When Al1 As3 Ga1 In2 P1 in Cm (ε$_{biax}$ = +2.4% in the (001) plane, all other strains zero) is calculated with PBE0@PBE, the calculated energy band gap is 1.55 eV.